amorphous Ga63Sn37 oxide by r²SCAN (remark: a learned potential made the glass) => static relative permittivity ε_r 13.072
amorphous In₀.₇₉Mg₀.₂₁O₁.₃₉₅ by r²SCAN+rVV10 (remark: a learned potential made the glass) => density 6.32 g/cm3
amorphous Hf₀.₆₅Ta₀.₂₅Zr₀.₁O₂.₁₂₅ by r²SCAN+rVV10 (remark: a learned potential made the glass; this method failed its lab check; its conductivities tend to be low) => Allen-Feldman thermal conductivity at 100 K 0.402 W/mK, Allen-Feldman thermal conductivity at 150 K 0.554 W/mK, Allen-Feldman thermal conductivity at 200 K 0.671 W/mK, Allen-Feldman thermal conductivity at 250 K 0.758 W/mK, Allen-Feldman thermal conductivity at 400 K 0.902 W/mK, Allen-Feldman thermal conductivity at 500 K 0.948 W/mK
amorphous SiAlLaOxNy (Si:Al:La = 70:16:14, O:N = 60:40) by a learned potential => density 3.381 g/cm3, total atom concentration 77.394 atoms/nm³, average cation CN 4.466